Within r2SCAN shifted to the HSE06 gap, Ba1 F4 O1 Ru1 (Pbcm) is found to have a refractive index at 589 nm of 3.77.

Within r²SCAN, the 193Ir nuclear gamma resonance (NGR) spectrum of Ir2 La9 Rh4 (P-3c1) is found to have a quadrupolar splitting for Ir of -1.95 mm/s, an electric field gradient V_zz at Ir of -12.7 ×10²¹ V/m² and an EFG asymmetry (Ir) of 0.00.

Ir1 Pd1 Zn4 (C2/m) was studied in r²SCAN, where its electric field gradient V_zz at Ir equals -22.0 ×10²¹ V/m², its EFG asymmetry (Ir) equals 0.52, its magnitude of e²qQ/h at the Ir site equals 435 MHz and its highest nuclear quadrupole resonance frequency of iridium equals 227 MHz.

Within r²SCAN, Mg2 Pt1 Zn1 (Pmmn) is found to have an electric field gradient V_zz at Pt of 6.33 ×10²¹ V/m² and an EFG asymmetry (Pt) of 0.28.

Within r2SCAN+rVV10 with HSE06 band edges, ScNi2(111)/CaMg2Bi2(0001) (remark: this method failed a lab check: a barrier's change between two metals on one substrate) is found to have a p-type Schottky barrier height of -0.04 eV.

Nb1 Pt1 Ta1 (Fmm2) was studied in r²SCAN, where its electric field gradient V_zz at Pt equals -6.67 ×10²¹ V/m² and its EFG asymmetry (Pt) equals 0.47.

A fluorine-for-oxygen substitution (F_O) in columbite-type zinc metavanadate (8d site (0.25, 0.36, 0.4), growth conditions most favorable to the defect) was studied in r2SCAN with HSE06 band edges (remark: further charges may be stable), where its energy of defect formation with the Fermi level at the gap centre equals -0.67 eV.

Within r2SCAN+U, Mo1 Na1 O2 (P2/c) is found to have a magnetization M of 0.0 μ_B/atom.